YScAuAg [P4mm]; r2SCAN; resistivity from phonons at 300 K (along c): 40.97 μΩ cm; electron-phonon coupling constant λ: 0.475; electrons' mean free path at 300 K: 4.552 nm
double perovskite Ba<sub>2</sub>ScTaO<sub>6</sub>; LDA; volume: 13 Å³ per atom
CaC2-type barium peroxide, -1.5% [110] uniaxial strain; HSE06 (remark: doubtful: two programs disagree under PBEsol); lattice constant c: 6.882 Å [experiment: unstrained BaO2 (CaC2 type, I4/mmm): c = 6.841 Å]
RbAlSe<sub>2</sub> [R-3m]; PBEsol; bulk modulus: 46 GPa